DFT results

Calculations on Mn₂Co₂PtNi₃ (C2/m) with PET-OMat-S (machine-learned potential) (remark: not the ground state) yield a Debye temperature from elastic constants of 406.3 K.
With PBEsol, we obtain for VMo₅ (Cmmm) a Debye temperature from elastic constants of 467.4 K.
Calculations on ZnPbTe2 (P4/mmm) with optB88-vdW yield a Debye temperature from elastic constants of 188.7 K.
With PBEsol, we obtain for HfIrCu (Cmcm) a Debye temperature from elastic constants of 291.8 K.
With r2SCAN, we obtain for MgCu₂SiS₄ (I4̄2m) a Debye temperature from elastic constants of 382.1 K.
With PBEsol, we obtain for Pb₃HgSSe₃ (Cm) a Debye temperature from elastic constants of 158.4 K and an orientationally averaged effective hole mass (harmonic average) of 0.340 m₀.
With r2SCAN, we obtain for In₂BiSe (R3̄m) (in the In₂BiTe lattice) a Debye temperature from elastic constants of 133.4 K.
Calculations on CaNiSi2 (P63/mmc) with PET-OMat-S (machine-learned potential) yield a Debye temperature from elastic constants of 429.3 K.
With LDA, we obtain for PbSnS₃ (Cmcm) a Debye temperature from elastic constants of 245.5 K.
With PBEsol, we obtain for BiY₂FeO₆ (R3) (remark: not the ground state) a Debye temperature from elastic constants of 375.5 K.
With PBEsol, we obtain for Pd₅Bi (Cmme) a Debye temperature from elastic constants of 239.9 K.
With PBEsol, we obtain for ScInAl₂N₄ (P3m1) a Debye temperature from elastic constants of 568.9 K.
Calculations on Rh₅RuAl₆ (Cmmm) with HSE06 yield a Debye temperature from elastic constants of 564.9 K.
With PBEsol, we obtain for CoGaAl₂ (Cmcm) a Debye temperature from elastic constants of 450.2 K.
With PBEsol, we obtain for BaPbO₂ (P4/mmm) a Debye temperature from elastic constants of 274.1 K.
Calculations on LaHfP₂ (R3̄m) with r2SCAN yield a Debye temperature from elastic constants of 362.0 K.
With PET-OMat-S (machine-learned potential), we obtain for SnGe₁₂C₃ (Pm) a Debye temperature from elastic constants of 333.8 K.
Calculations on CdSbSe₂Cl (C2/m) (in the CdSbS₂Cl lattice) with r2SCAN yield a Debye temperature from elastic constants of 221.2 K.
With PBEsol, we obtain for TiVGe₂Si₂ (F222) a Debye temperature from elastic constants of 603.5 K.
With PBEsol, we obtain for TaAu5 (Cmmm) a Debye temperature from elastic constants of 178.6 K.
Calculations on PtPd₂Au (P4/mmm) with LDA yield a Debye temperature from elastic constants of 254.3 K.
Calculations on LaNiAl (C2/m) with r2SCAN yield a Debye temperature from elastic constants of 286.8 K. In the lab, LaNiAl (phase not stated) shows a Debye temperature of 228 K (calorimetric, heat capacity).
With PBEsol, we obtain for NaSrSbCl₆ (P312) a Debye temperature from elastic constants of 165.9 K.
With PBEsol, we obtain for Na₂MnF₆ (C2/m) (in the Ag₂MnF₆ lattice) a Debye temperature from elastic constants of 310.2 K.